{"formula": "a-In–Ga–Zn–O with cation ratio In:Ga:Zn = 2:3:1", "case": "O atom (bonded to 2 In, 1 Ga and 1 Zn; 2.47 Å from the defect) at an O vacancy holding two H (charge +2; as one H on metal and a hydroxyl; the missing O was bonded to 1 In and 2 Ga; nearest metals Ga at 1.9 Å, In at 2.1 Å, Ga at 2.5 Å, In at 3.1 Å and Ga at 3.5 Å)", "xc": "HSE06 on r²SCAN geometries", "remark": "such values missed their lab check; a learned potential made the glass; the sign means little, as η is near 1", "nuclear quadrupole coupling constant C_Q of ¹⁷O [MHz]": 2.34}
{"formula": "Ni(EtCp)2 adsorbed on Ni/Si-terminated NiSi(111) precovered with 7.8 Ni per nm²", "case": "1.54 nm² cell", "xc": "r²SCAN+rVV10//rev-vdW-DF2", "remark": "the same calculation in rev-vdW-DF2 missed its lab check on clean surfaces; an adsorbate's ring lies on the surface, and has nearly left its metal; it binds differently on the clean surface", "ΔΔE_ads vs. clean surface (positive = weaker binding) [eV]": -0.57}
{"formula": "Si₀.₅Ge₀.₅(100) with all dimers as OH–Si–Ge–H, alternating in orientation along the row", "case": "N atom (in C8H26N4Sn; bonded to H, 2 C and Sn; donating an H bond to O; N-C 1.46 Å, N-Sn 2.30 Å) of reacted Sn(NMe2)4 (turned into C8H26N4Sn (with H2 from the slab, on Ge)), coverage 0.82 per nm²", "xc": "r²SCAN ΔSCF on r²SCAN+rVV10 geometries", "remark": "not checked against measurements; one random arrangement of the alloy; other products may be lower", "N 1s core-level shift (CLS) referenced to N with 2 C and one Sn as bonded neighbors in the isolated Sn(NMe2)4 molecule [eV]": 0.47, "initial-state contribution to the N 1s core-level shift relative to N bonded to 2 C and Sn in gas-phase Sn(NMe2)4 [eV]": 1.57, "final-state contribution to the N 1s core-level shift vs. N bonded to 2 C and Sn in gas-phase Sn(NMe2)4 [eV]": -1.10}
{"formula": "amorphous GaZnO_x (Ga/Zn = 1/1)", "case": "Ga atom (bonded to 4 O; 2.93 Å from the defect) at an O vacancy (charge 0; the missing O was bonded to 2 Ga and 1 Zn; nearest metals Ga at 1.7 Å, Zn at 1.9 Å, Ga at 2.9 Å, Ga at 3.0 Å and Ga at 3.6 Å)", "xc": "HSE06 on r²SCAN geometries", "remark": "such values missed their lab check; a learned potential made the glass; includes a lasting rearrangement of the glass", "quadrupole interaction constant C_Q of the ⁷¹Ga nucleus [MHz]": 16.7}